| Formula | Space group | System | Theory | Spin polarisation near the Fermi level [%] | Maximum site-projected spin moment [μ_B] |
|---|---|---|---|---|---|
| tetragonal Au2PrSi2(100) surface | No. 139 | film 4.2 angstroms in thickness | DFT (PBEsol) | 78.72 | 2.176 |
| Sc4AgCu | P4/mmm | Cd substituting for Cu, 1 in 4 | r2SCAN meta-GGA | 18.55 | 0.606 |